DFT results

Formula	Symmetry	System	Method	Remark	Seebeck coefficient at 300 K (doping 1e+18 per cm³) [μV/K]	Seebeck coefficient at 300 K (doping 1e+19 per cm³) [μV/K]	Seebeck coefficient at 300 K (doping 1e+20 per cm³) [μV/K]	Seebeck coefficient at 300 K (doping 1e+21 per cm³) [μV/K]
ZrNI	R-3m	holes	r²SCAN + SOC	The undoped crystal's own electrons and holes change the coefficient by 10 μV/K or more up to 10¹⁸ per cm³ at 600 K and up to 10¹⁹ at 900 K, and the second set's often at heavier doping and lower temperature too. Those values hang on the gap, and on giving electrons and holes the same relaxation time. r2SCAN usually makes a gap too narrow. HSE06 gives these bands a gap of 1.07 eV	441	248	89	22
Bi2MgO4	C2/m	holes	r²SCAN + SOC	-	634	436	243	89
neodymium oxysulphide	P-3m1	electrons	r²SCAN + SOC	-	-498	-302	-127	-33
SrRh2B2	Fddd	holes	HSE06 + SOC	-	8	8	8	15